CdPtAgGa [#216]
functional: DFT (PBEsol)
energy of formation: -0.12 eV per atom

silicon dicarbide [#164], -1% biaxial strain in the (0001) plane
functional: non-SCC DFTB (tight binding)
remark: without LO-TO splitting
top optical phonon: 1173 cm⁻¹

Sb2Fe2P3Cl3 [#25]
functional: SevenNet-l3i5 (machine-learned potential)
remark: doubtful: it relaxed to a cell whose proportions differ from the given one's by over 8%; without LO-TO splitting
top optical phonon: 507 cm⁻¹

Ca2TiFeO6 [#123]
functional: DFT (PBEsol)
elastic constant C13: 104.8 GPa
elastic constant C33: 357.6 GPa
elastic constant C44: 96.39 GPa
largest spin moment on one atom: 2.474 μB
Poisson's ratio (Hill average): 0.259
longitudinal speed of sound in a polycrystal: 8.645 km/s